DFT results

r2SCAN+rVV10 predicts that a loss peak (mostly the O-H stretch of weakly hydrogen-bonded OH bonded to Si; the higher in wavenumber of 2 such) in the infrared difference spectrum (after less before, reacting groups only, field normal to the surface, 20 cm-1 line width) of the step O-SiMe3* + HfCl4 → O-HfCl3* + SiMe3Cl (earlier: SiMe3(NMe2) binds at O-H and loses NMe2 as HNMe2) on hydroxylated α-cristobalite SiO2(101) (single silanols, 4.9 OH/nm²) (1.6 nm² supercell) (remark: not checked against measurements; the product may have lower forms) has an IIR lost per cell (one line of equal height) of 1.1 km/mol.
HSE06 predicts that Al incorporated on the Zn sublattice next to Li incorporated on the Zn sublattice in InGaZnO4 (indium gallium zinc oxide) (No. 10) (Ga and Zn ordered in rows, charge +1, spin 1/2, about C1 symmetry, nucleus: Al with 5 O at 1.80 to 2.09 Å, part of the defect, 4.14 Å from the atom with the most spin) has an aluminum-27 nuclear quadrupole coupling eQV_zz/h of 4.38 MHz, an asymmetry parameter η of 0.35 and a site spin magnetisation (Voronoi-cell integration) of 0.000 electrons.
LAK on r2SCAN geometries predicts that GaAlAs2 in the P-4m2 structure with 3.12% substitution of Al by Si (3.4×10²⁰ cm⁻³) (non-SOC calculation, ordered alloy host at its undoped r2SCAN lattice constants, periodic neutral impurity array) (remark: the same calculation in HSE06 missed its lab check) has an optical bandgap increase with EF raised rigidly in the undoped host bands to give the same electron count of 0.184 eV, an optical effective mass for the same electron doping modeled by a rigid Fermi-level shift in the undoped host of 0.311 m₀ and an unscreened plasma energy Ep for an equal density of conduction electrons in the frozen band structure of the undoped crystal of 1.23 eV.
HSE06 ΔSCF on r2SCAN+rVV10 geometries gives a surface Si atom (bonded to 3 N, and to O of the adsorbate; 0.2 Å below the adsorbate-free surface's top heavy atom; one of 2 alike) beside reacted hexafluoroacetylacetone (enol) (split into C5HF6O2 (on N and Si) and H (on N)) on pristine β-Si3N4(0001) (adsorbed at an areal density of 0.67/nm²) (remark: its lab check passed, but had no case like this; the surface is metastable, as it has a lower form; other products may be lower) a Si 2p3/2 binding energy (referenced to the vacuum level of the adsorbate-free surface, calibrated to one measured line) of 107.66 eV and a ΔBE(Si 2p3/2) vs. the substrate peak of 0.85 eV.
GGA-PBEsol predicts that the band of the bend of CH bonded to two C, Pt and Ru (mixed with the C-C stretch of CH bonded to two C, Pt and Ru; the 2nd highest in wavenumber of 8 such; 2 modes per cell) at the reacting site after the step Pt(MeCp)Me3 → C9H15Pt* + H* (Pt(MeCp)Me3 dissociates at a C-H bond of the ring's methyl) on clean Ru(0001) (1.0 nm² supercell) (remark: such values missed their lab check in r2SCAN+rVV10; the product may have lower forms) has an intensity-weighted harmonic frequency ΣI_iω_i/ΣI_i of 1268 cm⁻¹.
r²SCAN gives Cl on C's site at the Si core of the basal 90° Shockley partial in SiC (P63mc) (4H polytype, Burgers vector 1/3⟨1-100⟩, line along ⟨11-20⟩, glide plane (0001), core structure: glide set, with the single-period reconstruction, one defect per 12.3 Å of line) a shortest interatomic distance to Cl at the core in charge state +1 of 2.15 Å, a q_Löwdin(Cl) at the dislocation core, defect charge q = +1 of 0.12 e, a separation between the most favourable binding site and the centre of the dislocation core in charge state +1 of 1.9 Å and an excess Voronoi volume of its most stable site in the clean dislocation core, for charge state +1 of 0.5 %.
r2SCAN+rVV10 predicts that antipolar orthorhombic (Pbca) Hf0.5Zr0.5O2 with uncompensated vacancies on 1.56% of the O sites (clamped to the polar phase's (001) plane at 0% biaxial strain, in its own lowest orientation, one quasi-random Hf16Zr16O63 cell) (remark: not checked against measurements) has a total energy difference with respect to the Pca2_1 ferroelectric film of -17.8 meV per formula unit.
r2SCAN+rVV10 gives one N2 molecule in glassy Al3O3N (at rest in the lowest-energy site of one cell, centered 2.15 Å from the nearest atom of the pristine glass, shortest contact N–Al 2.36 Å) (remark: a learned potential made the glass; for the intact gas, which may also react with the glass) a highest harmonic frequency of the guest (host atoms fixed) of 2420 cm⁻¹, a 2nd highest harmonic frequency from the guest-only partial Hessian of 370 cm⁻¹, a 3rd highest harmonic vibrational wavenumber of the guest in the rigid glass of 300 cm⁻¹, a harmonic vibrational frequency of the guest's 4th highest mode with the glass atoms frozen of 280 cm⁻¹, a harmonic vibrational frequency of the guest's 5th highest mode with the glass atoms frozen of 250 cm⁻¹ and a harmonic vibrational frequency of the guest's 6th highest mode with the glass atoms frozen of 170 cm⁻¹.
rev-vdW-DF2 on r2SCAN+rVV10 geometries predicts that single Cs atom on S-deficient freestanding monolayer 1T-TiS2, with a closest pair of S atoms removed from the top and bottom surfaces (remark: not checked against measurements; the empty opening is metastable; assumes that the spin changes freely) has a penetration barrier through the sheet from the landing site of 3.10 eV.
r²SCAN gives an O atom (bonded to 3 Ga; 3.97 Å from the defect) at interstitial H (charge +1; as a hydroxyl; nearest metals Ga at 2.4 Å, Ga at 2.5 Å, Ga at 2.7 Å, Ga at 3.1 Å and Ga at 3.4 Å) in amorphous Ga-Zn mixed oxide with a molar Ga-to-Zn ratio of 5:1 (remark: not checked against measurements; a learned potential made the glass; includes a lasting rearrangement of the glass; without the cell's charged background, about 0.2 eV higher per unit of positive charge; with the core hole its sign may differ) an initial-state O 1s binding energy relative to the average for oxygen in the defect-free film of 0.02 eV and an O 1s BE shift (initial state only, same atom, defective minus pristine) of 0.02 eV.
r²SCAN gives an In atom (bonded to 5 O; 3.91 Å from the defect) at an O vacancy with one H 2.8 Å away (charge -1; as H on metal; the missing O was bonded to 3 In; the metals nearest to the vacant site are In at 1.5 Å, In at 1.9 Å, In at 2.3 Å, In at 2.8 Å and In at 3.4 Å) in amorphous In-Zn mixed oxide with a molar In-to-Zn ratio of 5:1 (remark: such values missed their lab check, which had only other elements; a learned potential made the glass; metals trap two of the electrons, and in HSE06 such forms are almost never as stable as charge +1) an indium-115 quadrupolar coupling C_Q of -146 MHz and an electric field gradient asymmetry parameter of 0.89.
r²SCAN gives a Ga atom (bonded to 5 O; 2.61 Å from the defect) at an O vacancy holding two H (charge +2; as one H on metal and a hydroxyl; the missing O was bonded to 2 In, 1 Ga and 1 Zn; nearest metals Zn at 1.8 Å, Ga at 1.9 Å, In at 2.8 Å, In at 2.8 Å and In at 3.2 Å) in amorphous 3:2:1 indium-gallium-zinc oxide (remark: such values missed their lab check; a learned potential made the glass) a ⁷¹Ga quadrupole coupling constant (C_Q) of 26.2 MHz and an electric field gradient asymmetry parameter of 0.20.
PBEsol on HSE06 geometries gives La incorporated on the Al sublattice next to Y incorporated on the Al sublattice in alpha-aluminum(III) oxide (charge +1, spin 1/2, about C1 symmetry, nucleus: O with 4 Al at 1.82 to 1.98 Å, 2.76 Å from the atom with the most spin) a Fermi contact hyperfine coupling a_iso of ¹⁷O of -2.07 MHz, an A_dip(¹⁷O) (A∥ = A_iso + 2A_dip) of -4.22 MHz, a nuclear quadrupole coupling constant of ¹⁷O of 2.11 MHz and a site spin magnetisation (Voronoi-cell integration) of 0.025 electrons.
HSE06 on r2SCAN geometries predicts that an O atom (bonded to 2 Ga and 1 Zn; 3.53 Å from the defect) at interstitial H (charge -1; as H on metal; nearest metals Ga at 1.6 Å, Zn at 2.3 Å, Zn at 2.4 Å, Ga at 2.7 Å and Zn at 3.1 Å) in amorphous 1:3:2 indium-gallium-zinc oxide (remark: such values missed their lab check; a learned potential made the glass; usually not the lowest form at this charge) has a C_Q(¹⁷O) of 5.80 MHz.
rev-vdW-DF2 gives the SiH3CH3* → CH3* + SiH3* step on Si-terminated TaSi2(10-12) already holding 3.9 N(CH3)2* per nm² (1.53 nm² surface supercell) (remark: this method missed its lab check on clean surfaces' barriers; the surface itself rearranges; the layer rearranges into a higher form than its reference, and a lower one may exist; only an estimate, as no saddle converged) a transition-state energy relative to the separately adsorbed products of 2.29 eV.
LDA predicts that a B1-MgO/B1-ZnO (001) superlattice (3:1 cation layers per repeat, no external stress) (remark: not checked against measurements) has a ΔE vs. 0.75 rocksalt MgO + 0.25 wurtzite ZnO of 46.5 meV per formula unit.
PBEsol on HSE06 geometries predicts that Nb incorporated on the Hf sublattice next to Sr incorporated on the Hf sublattice in baddeleyite-type hafnium(IV) oxide (charge 0, spin 1/2, about C1 symmetry, nucleus: Hf with 7 O at 2.03 to 2.28 Å, 3.89 Å from the atom with the most spin) (remark: this charge is never the stable one) has a site spin magnetisation (Voronoi-cell integration) of 0.007 electrons.
HSE06 predicts that In incorporated on the Ga sublattice next to a vacancy on the Ga sublattice in α-gallium mononitride (charge 0, spin 3/2, about Cs symmetry, nucleus: Ga with 4 N at 1.92 to 1.95 Å, 5.2 Å from the atom with the most spin, mean of 2 alike) has an e²qQ/h for ⁶⁹Ga of 10.5 MHz, an asymmetry parameter η of 0.28, a site spin magnetisation (Voronoi-cell integration) of -0.006 electrons, an atomic s spin population ρs (PAW sphere) of -0.005 electrons, an integrated p spin density inside the atomic PAW sphere of -0.010 electrons and a d-projected spin magnetization within the atom's PAW sphere of 0.008 electrons.
harmonic transition-state theory on rev-vdW-DF2 gives the reaction SiHCl3* → SiCl3* + H* on Si-terminated Mo3Si(110) precovered with 3.0 CO per nm² (1.35 nm² surface supercell) (remark: this method missed its lab check on clean surfaces' barriers; any barrier to entering the layer is left out; may be too fast, as any rise to the separated fragments isn't counted) a base-10 logarithm of the reaction probability per incident gas molecule at 300 °C, if not blocked by the layer of -0.3.
r2SCAN on HSE06 geometries gives S incorporated on the O sublattice in ordered Hf0.5Zr0.5O2 (No. 7) (polar orthorhombic phase, Hf and Zr in alternate (001) planes, charge -1, spin 1/2, on the O site with 1 Hf and 2 Zr at a mean 2.11 Å, about C1 symmetry, nucleus: Zr with 6 O at 2.10 to 2.38 Å and 1 S at 2.37 Å, with the most spin) (remark: hardly checked against measurements for such a metal; much of the isotropic part may be the PAW potential's error; the isotropic part is numerically unsure by about 3 MHz; the orbital term is left out, and may be large; the isotropic part lacks core polarization; in a test radical the isotropic part was over 25% off the all-electron value) a ⁹¹Zr isotropic hyperfine coupling constant of 55.1 MHz.
B3LYP-D4/C-PCM gives the aqueous cleavage of the Si-N bond of Si(NH2)F2-N(SiH3)2 (a cluster model of silicon nitride) by H2PO4⁻ (3 further explicit waters, etchant at 1 mol/L, associative path) (remark: this method missed its lab check; rough, as its top isn't a saddle; ωB97M-V's Si-N barriers are far below those from measured etch rates) a Gibbs free energy rise ΔG (25 °C, between the two barrier-defining points of ωB97M-V) of 27.8 kJ/mol.
transition-state theory on PBEsol with r2SCAN+rVV10's prefactor gives a single W adatom on two layers of pseudomorphic Ag on W(110) (remark: not checked against measurements; the adatom is metastable, as it's lower once it enters or rearranges the surface; the added element's arrangement is assumed; the prefactor is assumed, and may be tenfold off) a rate constant kex(25 °C) per path for exchange with a surface atom of 0.25 s⁻¹, a rate constant kex(100 °C) per path for exchange with a surface atom of 97 s⁻¹, a rate constant kex(250 °C) per path for exchange with a surface atom of 87000 s⁻¹ and a rate constant kex(400 °C) per path for exchange with a surface atom of 3.7e+06 s⁻¹.
PBEsol on HSE06 geometries gives F incorporated on the O sublattice next to Mg incorporated on the Ti sublattice in rutile (titanium(IV) oxide) (charge 0, spin 1/2, about C1 symmetry, nucleus: Mg with 1 F at 2.01 Å and 5 O at 2.02 to 2.06 Å, part of the defect, 2.06 Å from the atom with the most spin) (remark: this charge is never the stable one; the isotropic part lacks core polarization) a ²⁵Mg Fermi contact term a_iso of 2.02 MHz and an axial component b of the ²⁵Mg hyperfine tensor (A∥ = A_iso + 2b) of -0.19 MHz.
RPBE gives the CsCl-type NiAl Σ75 (3 -4 0)/(2 -11 10) asymmetric grain boundary (θ = 52.2°) with S solute atoms (lowest-energy configuration from the search, coverage 3.25 nm⁻²) (remark: not checked against measurements; the solute changed the boundary's structure; counted from an added atom in the bulk, though it's lower there on a host's site) a segregation energy from an interstitial site in bulk NiAl (negative if bound) (mean per solute atom) of -4.01 eV.
PBEsol on HSE06 geometries predicts that substitutional Hg in cubic diamond (carbon) (charge 0, spin 1, about C2v symmetry, nucleus: C with 4 C at 1.50 to 1.57 Å, 1.5 Å from the atom with the most spin, mean of 2 alike) has an isotropic ¹³C hyperfine coupling constant of -4.90 MHz, a dipolar ¹³C hyperfine coupling constant T (A∥ = a_iso + 2T) of 0.90 MHz and a site spin magnetisation (Voronoi-cell integration) of 0.016 electrons.
harmonic transition-state theory on optB88-vdW//rev-vdW-DF2 gives the decomposition of surface-bound HCOOH to surface-bound HCOO and H on Mo(110) with 2.7 coadsorbed N(CH3)2 per nm² (1.12 nm² surface supercell) (remark: the same calculation in rev-vdW-DF2 missed its lab check on clean surfaces' barriers) a log10(kf/s⁻¹) at 200 °C of 10.1, a log10(kf/s⁻¹) at 300 °C of 10.7, a log10(kf/s⁻¹) at 400 °C of 11.0 and a 300 °C reverse rate constant per site at unit coverages, log10(k/s⁻¹) of -2.6.
r2SCAN+rVV10//rev-vdW-DF2 gives the reaction TiCpCl3* → Ti(cyclo[CCHCHCHCH])Cl3* + H* on Al-terminated Al3Ti(110) precovered with 5.0 C2H5 per nm² (1.4 nm² cell) (remark: the same calculation in rev-vdW-DF2 missed its lab check on clean surfaces' barriers; the layer rearranges into a higher form than its reference, and a lower one may exist; it binds differently on the clean surface) a transition-state destabilisation relative to the clean surface, both energies referenced to the gas (positive = less stable) of 1.88 eV.
optB88-vdW//rev-vdW-DF2 predicts that the reaction HfHCpCl* → HfCpCl* + H* on Hf/N-terminated HfN(100) (remark: the same calculation in rev-vdW-DF2 missed its lab check) has a reaction barrier measured from the adsorbed reactant of 0.97 eV.
rev-vdW-DF2 gives SiH3 adsorbed on Si-terminated IrSi(011) (axes b < a < c) precovered with 5.7 F per nm² (1.57 nm² cell) (remark: the surface itself rearranges; the layer rearranges into a lower form than its reference; an adsorbed state may be short-lived) a d_min(Si–Ir), adsorbate Si to surface Ir of 2.37 Å, a d_min(H–Ir), adsorbate H to surface Ir of 1.70 Å and a maximum Si-H bond length within the adsorbate of 1.80 Å.
r2SCAN-D4/SMD//B3LYP-D4 predicts that the breaking of the Zr-O bond in a cluster model of ZrO2, Zr(OH)2F-OZr(OH)3, on reaction with OH⁻ in the aqueous phase (reactants plus 3 explicit H2O, etchant conc. 1 M, hydrolysis route) (remark: this method missed its lab check; the metal has fewer neighbors than in many solids, so may react far more easily than its film; the metal may hold too few waters; ωB97M-V's barriers on metals are below measured ones; forms with a further bridge, which can be much lower, were left out) has an activation free energy at 25 °C (largest rise from the reactants or any earlier minimum) of 46.3 kJ/mol.
HSE06 on r2SCAN geometries gives an O atom (neighbours Zn at 1.90 Å (which has 3 O), Zn at 2.00 Å (4 O), In at 2.05 Å (4 O); 2.77 Å from the defect) at an O vacancy with one H 2.7 Å away (charge 0; as H on metal; the missing O was bonded to 1 In and 3 Zn; the metals nearest to the vacant site are Zn at 1.9 Å, Zn at 2.0 Å, In at 2.2 Å, Zn at 2.2 Å and Zn at 3.1 Å) in amorphous 5:1:6 indium-gallium-zinc oxide (remark: not checked against measurements; a learned potential made the glass; it may ionize in a larger cell; this form is never the stable one in HSE06) a ¹⁷O Fermi contact term of -63.8 MHz, a smallest-magnitude principal value of the ¹⁷O hyperfine tensor of -59.6 MHz, a ¹⁷O hyperfine tensor eigenvalue of second-largest magnitude of -60.4 MHz and a largest-magnitude principal component of the oxygen-17 hyperfine interaction of -71.6 MHz.
r²SCAN predicts that P on S's site at the S core of the 30° Shockley partial in ZnS (F-43m) (Burgers vector 1/6⟨112⟩, line along ⟨110⟩, glide plane (111), core structure: glide set, unreconstructed, one defect per 15.2 Å of line) (remark: this method missed its lab check in Si; includes the potential of a charged line, which depends on the cell) has a defect–dislocation binding energy at EF = EV + 0.99 eV, positive for attraction of 1.41 eV and a defect–dislocation binding energy at EF = EV + 2.47 eV, positive for attraction of -0.29 eV.